Computed values

| Crystal | Space group | System | Method | Work function Φ [eV] |
|---|---|---|---|---|
| NiWP₆(001) | #12 | - | r2SCAN | 4.97 |
| PtZr(110) | #129 | - | r2SCAN | 4.16 |
| SrThSc2IrGeN | P4/nmm | (001) surface | r2SCAN | 1.79 |
| hafnium digermanide(113) | #129 | - | r2SCAN | 4.58 |
| Ti₃Hf₆C₂N₆(2-1-12) | #162 | - | r2SCAN | 2.86 |
| Zr4Ge3Si5 | I-4m2 | (116) surface | r2SCAN | 4.30 |
| BiAg(001) | #51 | - | optB86b-vdW | 4.24 |
| Ta₂LaO₆(10-1) | #12 | - | r2SCAN+rVV10 | 2.09 |
| Pd₈Ge(301) | #139 | - | r2SCAN | 5.05 |
| Pt₅Ni₂Co₅(113) | #123 | - | r2SCAN | 5.02 |
| Hf₃UC₄(021) | #65 | - | PBEsol | 3.22 |
| Ru₂Ca₉O₉(114) | #139 | - | r2SCAN | 2.10 |
| NiAs2 | Pbca | (010) surface, no spin | r2SCAN | 4.98 |
| Al2TaS6 | P-31m | (10-12) surface | r2SCAN+D4 | 5.82 |
| Zr₂GaSiTe₂(001) | #115 | - | r2SCAN | 4.91 |
| Rh3Cu | I4/mmm | (112) surface | r2SCAN | 5.09 |